DFT results

Calculations on neutral Rh on the S site (next to 1 Ir and 3 Rh) in Rh₅IrS₈ [I4̄m2] (periodic cell with 28 atoms) with r²SCAN yield a mean outward displacement of first-shell atoms from the defect site of 0.107 Å and a maximum host-atom displacement Δr_max of 0.189 Å. Calculations on a neutral Pt monovacancy (next to 8 Pt and 4 V) in PdPt₆V [P4/mmm] (periodic cell with 32 atoms) with r²SCAN yield a mean outward displacement of first-shell atoms from the defect site of -0.082 Å and a maximum host-atom displacement Δr_max of 0.104 Å. Calculations on a neutral Nb monovacancy (next to 4 C and 2 N) in Nb₂Ti₂CN₃ [P4mm] (periodic cell with 32 atoms) with r²SCAN yield a mean outward displacement of first-shell atoms from the defect site of 0.009 Å and a maximum host-atom displacement Δr_max of 0.097 Å. With r²SCAN, we obtain for neutral Ru on the Ti site in RuMoTaTi [F4̄3m] (periodic cell with 32 atoms) a mean outward displacement of first-shell atoms from the defect site of -0.011 Å and a maximum host-atom displacement Δr_max of 0.064 Å. Calculations on a neutral Si monovacancy in PtRhYSi₂ [I4̄m2] (periodic cell with 25 atoms) with r²SCAN yield a mean outward displacement of first-shell atoms from the defect site of 0.014 Å and a maximum host-atom displacement Δr_max of 0.052 Å. Calculations on a neutral Hf monovacancy (site 2 of 2) in Hf₃YN₄ [P6₃/mmc] (periodic cell with 48 atoms) with r²SCAN yield a mean outward displacement of first-shell atoms from the defect site of 0.164 Å and a maximum host-atom displacement Δr_max of 0.200 Å. With r²SCAN, we obtain for neutral Ca on the Pb site in Pb₂PtCaO₆ [Cmmm] (periodic cell with 30 atoms) a mean outward displacement of first-shell atoms from the defect site of 0.116 Å and a maximum host-atom displacement Δr_max of 0.138 Å. With r²SCAN, we obtain for a neutral Mg monovacancy in Ga₂Mg [Fd3̄m] (periodic cell with 48 atoms) a mean outward displacement of first-shell atoms from the defect site of -0.023 Å and a maximum host-atom displacement Δr_max of 0.100 Å. With r²SCAN, we obtain for a neutral Mo vacancy (site 2 of 5) in WMo14Al [P4/mmm] (32-atom cell) a mean outward displacement of first-shell atoms from the defect site of -0.023 Å and a maximum host-atom displacement Δr_max of 0.031 Å. With r²SCAN, we obtain for a neutral Ge vacancy (site 4 of 4) in Ge2Si [P21] (24-atom cell) a mean outward displacement of first-shell atoms from the defect site of 0.145 Å and a maximum host-atom displacement Δr_max of 0.698 Å. With r²SCAN, we obtain for a neutral Zr monovacancy (8-fold site) in ZnZr₅Sb₃ [P6₃/mcm] (periodic cell with 36 atoms) a mean outward displacement of first-shell atoms from the defect site of -0.041 Å and a maximum host-atom displacement Δr_max of 0.067 Å. Calculations on a neutral In-on-Ga antisite (site 1 of 3) in InGa5P6 [R3] (24-atom cell) with r²SCAN yield a mean outward displacement of first-shell atoms from the defect site of 0.139 Å and a maximum host-atom displacement Δr_max of 0.141 Å. Calculations on a neutral S vacancy (site 2 of 6) in TaWS3Se [Pm] (24-atom cell) with r2SCAN+D3(BJ) yield a mean outward displacement of first-shell atoms from the defect site of -0.103 Å and a maximum host-atom displacement Δr_max of 0.128 Å. Calculations on a neutral Cd vacancy (site 2 of 4) in Mg2Cd4ZnSe7 [R3m] (42-atom cell) with r²SCAN yield a mean outward displacement of first-shell atoms from the defect site of -0.177 Å and a maximum host-atom displacement Δr_max of 0.211 Å. With r²SCAN, we obtain for neutral As on the Sb site (site 1 of 4) in In₈P₃AsSb₄ [Pm] (periodic cell with 32 atoms) a mean outward displacement of first-shell atoms from the defect site of -0.115 Å and a maximum host-atom displacement Δr_max of 0.143 Å. Calculations on a neutral Sr monovacancy in Ca₂SrTeO₆ [R3̄] (periodic cell with 40 atoms) with r²SCAN yield a mean outward displacement of first-shell atoms from the defect site of -0.021 Å and a maximum host-atom displacement Δr_max of 1.329 Å.